Simulation summary

H-covered Si(110), reaction BH3(g) + H* → BH2* + H2(g) (exchange with a surface group; the two bonds swap partners) at a surface Si atom, 1.25 nm² cell by rev-vdW-DF2//r2SCAN+rVV10 (remark: not checked against measurements; a higher saddle may lie on the way; no saddle was found) → activation barrier (from the adsorbed state) 0.78 eV